Crystal & Space group & Functional & Magnetic moment [μ_B/atom] \\
\hline
ScMn$_2$Ga$_5$ & #139 & r²SCAN & 0.00 \\